DFT results

Q: What does HSE give for a (10-11)-oriented surface of trigonal Cu2SnP2 (space group P-3m1) (8.8 Å thin film) (remark: doubtful: it includes the strain energy of another functional's geometry)?
A: The surface energy σ is 0.49 J m-2.

Q: What does r²SCAN give for a (11-20)-oriented surface of rhombohedral ordered CdS0.4Se0.6 (space group R3m) (4.2 Å thin film)?
A: The surface energy σ is 0.33 J m-2.

Task: estimate the MS-PBEl result for a (110)-oriented surface of cubic NbW3 (space group Fm-3m) (6.7 Å thin film) (remark: doubtful: it includes the strain energy of another functional's geometry).
Answer: surface energy σ 3.37 J m-2

Q: What does HSE give for the (10-10) surface of Ba3FeSb2O6 (space group P-3m1) (15.0 Å film) (remark: not the ground state; doubtful: it includes the strain energy of another functional's geometry)?
A: The surface energy σ is 0.40 J m-2.

Task: estimate the CHGNet 0.3.0 (machine-learned potential) result for a (100)-oriented surface of tetragonal CaNiO3 (space group I4/mcm) (5.0 Å thin film).
Answer: surface energy σ 0.65 J m-2

Task: estimate the DFT-LDA result for a (010)-oriented surface of monoclinic Ba2Bi2O2Te3 (space group C2/m) (6.5 Å thin film) (remark: doubtful: it includes the strain energy of another functional's geometry).
Answer: surface energy σ 0.77 J m-2

Q: What does r2SCAN+SOC give for the (100) surface of TaNbNi (space group Fddd) (6.3 Å film) (remark: doubtful: it includes the strain energy of another functional's geometry)?
A: The surface energy σ is 2.62 J m-2.

Task: estimate the GGA-PBEsol result for a (10-10)-oriented surface of hexagonal Zr2Ga (space group P6_3/mmc) (4.2 Å thin film).
Answer: surface energy σ 2.03 J m-2

Task: estimate the r2SCAN+rVV10 result for a (001)-oriented surface of orthorhombic CoGe (space group Pnma) (12.1 Å thin film).
Answer: surface energy σ 2.29 J m-2

Task: estimate the r²SCAN result for a (100)-oriented surface of tetragonal BaAu3Ge (space group I4mm) (9.5 Å thin film).
Answer: surface energy σ 0.69 J m-2

Task: estimate the r²SCAN result for the (010) surface of Hf2CoSi2 (space group C2/m) (3.8 Å film).
Answer: surface energy σ 2.53 J m-2

Task: estimate the r²SCAN result for the (100) surface of Ba3SiCl2 (space group Immm) (11.7 Å film).
Answer: surface energy σ 0.58 J m-2

Task: estimate the HSE03 result for a (100)-oriented surface of orthorhombic Hf2Nb2CN2 (space group Imm2) (6.6 Å thin film) (remark: doubtful: it includes the strain energy of another functional's geometry).
Answer: surface energy σ 1.72 J m-2

Task: estimate the r²SCAN result for a (010)-oriented surface of orthorhombic Au5Cu (space group Amm2) (5.7 Å thin film).
Answer: surface energy σ 0.88 J m-2

Task: estimate the HSE result for the (100) surface of Pd2Ni (space group I4/mmm) (4.1 Å film) (remark: doubtful: it includes the strain energy of another functional's geometry).
Answer: surface energy σ 1.53 J m-2

Q: What does DFT-LDA give for the (100) surface of ZrTiO4 (space group P-421m) (9.4 Å film) (remark: doubtful: it includes the strain energy of another functional's geometry)?
A: The surface energy σ is 1.18 J m-2.

Task: estimate the HSE result for the (101) surface of RuCuAl4 (space group P4/nbm) (11.7 Å film) (remark: doubtful: it includes the strain energy of another functional's geometry).
Answer: surface energy σ 1.42 J m-2

Q: What does HSE give for a (110)-oriented surface of orthorhombic AgBi3O4Br2 (space group Amm2) (7.8 Å thin film) (remark: doubtful: it includes the strain energy of another functional's geometry)?
A: The surface energy σ is 0.49 J m-2.

Task: estimate the r²SCAN result for a (10-10)-oriented surface of trigonal Pb2CdTe3 (space group P-3m1) (11.6 Å thin film).
Answer: surface energy σ 0.33 J m-2

Task: estimate the r²SCAN result for a (11-20)-oriented surface of hexagonal Co4PdNi (space group P-6m2) (6.3 Å thin film).
Answer: surface energy σ 2.18 J m-2

Task: estimate the DFT-LDA result for a (001)-oriented surface of tetragonal Fe2Al3 (space group I4/mmm) (7.1 Å thin film) (remark: doubtful: it includes the strain energy of another functional's geometry).
Answer: surface energy σ 1.33 J m-2

Task: estimate the HSE result for a (010)-oriented surface of monoclinic Ag2HgSnS3Te (space group Cm) (16.3 Å thin film).
Answer: surface energy σ 0.22 J m-2

Task: estimate the r²SCAN result for a (11-20)-oriented surface of rhombohedral Co2AgAl4 (space group R3m) (4.2 Å thin film) (remark: doubtful: it includes the strain energy of another functional's geometry).
Answer: surface energy σ 1.39 J m-2

Task: estimate the r2SCAN-L result for a (110)-oriented surface of orthorhombic AlVO4 (space group Cmcm) (13.6 Å thin film) (remark: doubtful: it includes the strain energy of another functional's geometry).
Answer: surface energy σ 1.49 J m-2

Q: What does r²SCAN give for a (010)-oriented surface of M'-YbTaO4 (10.7 Å thin film)?
A: The surface energy σ is 0.81 J m-2.

Task: estimate the PET-OMAD-S (machine-learned potential) result for the (110) surface of CdZnTe2 (space group Pmc21) (11.5 Å film).
Answer: surface energy σ 0.24 J m-2

Task: estimate the GGA-PBEsol result for a (11-20)-oriented surface of NiAs-type ScTe (14.1 Å thin film).
Answer: surface energy σ 0.84 J m-2

Task: estimate the HSE result for a (11-20)-oriented surface of hexagonal ZrNbAlC (space group P-6m2) (7.9 Å thin film) (remark: doubtful: it includes the strain energy of another functional's geometry).
Answer: surface energy σ 2.41 J m-2

Task: estimate the r2SCAN+SOC result for the (110) surface of Sc5RhAu4 (space group P4/mmm) (4.7 Å film) (remark: doubtful: it includes the strain energy of another functional's geometry).
Answer: surface energy σ 1.22 J m-2

Q: What does GGA-PBEsol give for a (100)-oriented surface of tetragonal Ga8Sn (space group I4/mmm) (8.7 Å thin film)?
A: The surface energy σ is 0.57 J m-2.

Q: What does r²SCAN give for a (100)-oriented surface of tetragonal Sr2OPo (space group P4/nmm) (9.6 Å thin film)?
A: The surface energy σ is 0.64 J m-2.

Q: What does HSEsol give for a (101)-oriented surface of tetragonal Hg2SiS4 (space group I-42m) (15.1 Å thin film) (remark: doubtful: it includes the strain energy of another functional's geometry)?
A: The surface energy σ is 0.16 J m-2.